Calculated properties

Task: estimate the GGA-PBE result for the (110) surface of RhPt [P4/mmm] (7.7 Å film).
Answer: average DOS within approximately ±0.2 eV of the Fermi level 1.608 states/eV per atom

Task: estimate the r2SCAN+D3(BJ)-ATM result for the (001) surface plane of MnP-type PdGe [Pnma] (12.4 Å slab) (remark: doubtful).
Answer: average DOS within approximately ±0.2 eV of the Fermi level 0.386 states/eV per atom

Task: estimate the r²SCAN result for PtSn4 [Ccce].
Answer: average DOS within approximately ±0.2 eV of the Fermi level 0.285 states/eV per atom

Q: What does GGA-PBEsol give for the (10-10) surface plane of RhCo [R-3m] (6.1 Å slab)?
A: The average DOS within approximately ±0.2 eV of the Fermi level is 1.622 states/eV per atom, the spin polarization ratio near the Fermi energy is -32.67 % and the maximum local spin moment is 1.996 Bohr magnetons.

Q: What does GGA-PBEsol give for the (110) surface plane of β-LiPb [Pm-3m] (22.7 Å slab) (remark: doubtful)?
A: The average DOS within approximately ±0.2 eV of the Fermi level is 0.354 states/eV per atom.

Task: estimate the GGA-PBE result for the (11-20) surface plane of RuRh [R-3m] (5.3 Å slab).
Answer: average DOS within approximately ±0.2 eV of the Fermi level 1.683 states/eV per atom

Task: estimate the revPBE result for the (010) surface of ZrPtSi2 [Pmc21] (20.8 Å film).
Answer: average DOS within approximately ±0.2 eV of the Fermi level 0.577 states/eV per atom

Q: What does GGA-PBE give for a (110) film of AgCuNiSn (about 9 Å thick, with In for the outermost Sn) (remark: doubtful)?
A: The average DOS within approximately ±0.2 eV of the Fermi level is 0.531 states/eV per atom.

Q: What does PBE+D3(BJ) give for an ultrathin sheet of HfSnSe4 [C2/m] (layer count 2)?
A: The average DOS within approximately ±0.2 eV of the Fermi level is 0.219 states/eV per atom.

Task: estimate the r2SCAN+rVV10 result for the (100) surface of YCo2Ge2 [I4/mmm] (3.9 Å film).
Answer: average DOS within approximately ±0.2 eV of the Fermi level 0.854 states/eV per atom

Q: What does PBEsol+D3 give for a (111) thin film of In (approx. thickness 10 Å, Sr instead of the outermost In) (remark: doubtful)?
A: The average DOS within approximately ±0.2 eV of the Fermi level is 0.818 states/eV per atom.

Task: estimate the GGA-PBEsol result for the (001) surface plane of Ti4VN5 [Immm] (14.8 Å slab).
Answer: average DOS within approximately ±0.2 eV of the Fermi level 0.463 states/eV per atom